compound	case	method	remark	ETS relative to neutral DB + H₂O(g) [eV]	energy of the final state with respect to the neutral dangling bond plus free H₂O [eV]
Si dangling bond backed by two C and one N near the nitrided SiO2/4H-SiC(11-20) interface	0.6 Å into the 4H-SiC from interface 2, total charge 0, reaction: Si• + H2O → Si-OH + H	DFT (r2SCAN)	one path at one site in one model; the bonds that change differ from those named; an end point may not be fully relaxed; not checked against measurements	0.64	-0.14